HfPtS2Se2 (P2/m) by MACE-MPA-0+D3(BJ) (machine-learned potential) → formation energy -0.89 eV per atom
ScInO3 (C2/m) by MACE-MPA-0 (machine-learned potential) → formation energy -2.65 eV per atom
ordered CoGe0.5Si0.5 (P4/mmm) by SevenNet-l3i5 (machine-learned potential) (remark: doubtful: it relaxed to a cell whose proportions differ from the given one's by over 8%) → formation energy -0.26 eV per atom
Pb2TiMnO6 (P4/mmm) by LDA → formation energy -2.19 eV per atom
In2Ga3N3As2 (R3m) by PET-MAD-S 1.6 (machine-learned potential) (remark: doubtful: it includes the strain energy of another functional's geometry) → formation energy -0.19 eV per atom
ordered InSe0.75S0.25 (P3m1) by PBE+D3(BJ) → formation energy -0.51 eV per atom
CdFeO2 (P4/mmm) by LDA (remark: doubtful: it includes the strain energy of another functional's geometry) → formation energy -1.06 eV per atom
BaSr2Ti3O9 (P-3m1) by r²SCAN (remark: doubtful: it includes the strain energy of another functional's geometry) → formation energy -3.46 eV per atom
Pb2NBr (R-3m) by PET-MAD-S 1.6 (machine-learned potential) → formation energy -0.13 eV per atom
TiSi3C4 (P3m1) by MACE-MPA-0 (machine-learned potential) → formation energy -0.21 eV per atom
BaPb3Al2Nb2O12 (I4mm) by SevenNet-l3i5 (machine-learned potential) → formation energy -2.27 eV per atom
Na2SnCPO7 (P21/m) by LDA (remark: doubtful: it includes the strain energy of another functional's geometry) → formation energy -2.13 eV per atom
FePt2Li (P4/mmm) by rSCAN (remark: not the ground state; doubtful: it includes the strain energy of another functional's geometry) → formation energy -0.45 eV per atom
ordered Ga1.5Al0.5NP (Cmm2) by r²SCAN (remark: doubtful: it includes the strain energy of another functional's geometry) → formation energy -0.45 eV per atom
ordered Ti0.5Zr0.5SiO4 (I-4m2) by MACE-MPA-0 (machine-learned potential) → formation energy -3.08 eV per atom
Cs2PbSnBr6 (P4/m) by PBEsol → formation energy -1.39 eV per atom